DFT results

crystal; symmetry; case; method; remark; result
Cs4BeSb2; R-3m; -; v2-sregTM; -; mh* (harmonic average over directions) 1.412 m_0
LuAgSeTe; R-3m; -; DFT (PBEsol); -; mh* (harmonic average over directions) 0.639 m_0
RbBiCl3F; Cm; -; HSE06 hybrid DFT; doubtful; mh* (harmonic average over directions) 2.491 m_0
ordered K2S0.5Te0.5; R-3m; -; HSE06 hybrid DFT; doubtful; mh* (harmonic average over directions) 1.981 m_0
Na2ScInI6; R3; -; r2SCAN meta-GGA; -; mh* (harmonic average over directions) 2.534 m_0
K3YLu2Te6; C2/m; -; DFT (PBEsol); -; "mh* (harmonic average over directions) 0.294 m_0; shear modulus (VRH average) 19.09 GPa; E_VRH 47.45 GPa; frequency of the highest optical mode at Γ in the computed cell 164.6 cm⁻¹; enthalpy of mixing ΔH_mix from the R-3m end members KLuTe2 and KYTe2 0.495 meV atom⁻¹; isotropic Poisson ratio (VRH) 0.243"
Sr3CaSiGeO8; C2; -; r2SCAN meta-GGA; doubtful; mh* (harmonic average over directions) 2.269 m_0
CsNaSe; P-6m2; -; vdW-DF-cx; -; mh* (harmonic average over directions) 0.676 m_0
BaSrSTe; R3m; -; rVV10; -; mh* (harmonic average over directions) 0.460 m_0
Ca4PBiCl2; P2/m; -; DFT (PBEsol); -; "mh* (harmonic average over directions) 0.329 m_0; shear modulus (VRH average) 15.99 GPa; E_VRH 41.04 GPa; frequency of the highest optical mode at Γ in the computed cell 257.3 cm⁻¹; isotropic Poisson ratio (VRH) 0.283; longitudinal sound velocity vl (polycrystalline) 3.841 km/s"
MgCdSSe; P3m1; at p = 1.5 GPa; DFT (PBEsol); -; mh* (harmonic average over directions) 0.505 m_0
KGeH3; R3m; -; HLE17; -; mh* (harmonic average over directions) 0.556 m_0
Ba2Al3GaO8; P1; -; HSE06 hybrid DFT; -; "mh* (harmonic average over directions) 1.732 m_0; shear modulus (VRH average) 40.35 GPa; E_VRH 104.6 GPa; frequency of the highest optical mode at Γ in the computed cell 923.3 cm⁻¹; enthalpy of mixing ΔH_mix from the Ama2 end members BaAl2O4 and BaGa2O4 2.526 meV atom⁻¹; isotropic Poisson ratio (VRH) 0.296"
LiCu3TiSe4; P-43m; -; r2SCAN+SOC; -; mh* (harmonic average over directions) 0.625 m_0
Cu2SiS2Te; Imm2; -; r2SCAN meta-GGA; -; mh* (harmonic average over directions) 0.369 m_0
Ga3Al4N7; R3m; -; OFR2; -; mh* (harmonic average over directions) 0.654 m_0
LiBeP; F-43m; -; DFT-LDA; -; "mh* (harmonic average over directions) 0.255 m_0; shear modulus (VRH average) 63.54 GPa; E_VRH 152.1 GPa; stiffness matrix element C11 173.8 GPa; stiffness matrix element C12 38.61 GPa"
Ga3AlBAs5; Imm2; -; rev-vdW-DF2; -; mh* (harmonic average over directions) 0.087 m_0
In2SeS; R3m; -; SCAN+rVV10; -; mh* (harmonic average over directions) 0.320 m_0
Bi2In2S5O; P1; -; r2SCAN+D3(BJ); -; mh* (harmonic average over directions) 0.742 m_0
CsAgCdTe2; I-4m2; -; DFT (PBEsol); -; "mh* (harmonic average over directions) 0.360 m_0; shear modulus (VRH average) 7.67 GPa; E_VRH 20.75 GPa; stiffness matrix element C11 52.97 GPa; stiffness matrix element C12 9.53 GPa"
Sr2OBr2; Ibam; -; DFT (PBEsol); doubtful; mh* (harmonic average over directions) 2.129 m_0
Cu2GeS2Te; Imm2; -; r2SCAN meta-GGA; -; mh* (harmonic average over directions) 0.240 m_0
Ac4SeS3Te2; Cm; -; DFT (PBEsol); -; "mh* (harmonic average over directions) 0.467 m_0; shear modulus (VRH average) 21.79 GPa; E_VRH 57.43 GPa; frequency of the highest optical mode at Γ in the computed cell 254.7 cm⁻¹; enthalpy of mixing ΔH_mix from the P-3m1 end members Ac2S2Te and Ac2Se2Te 6.024 meV atom⁻¹; isotropic Poisson ratio (VRH) 0.318"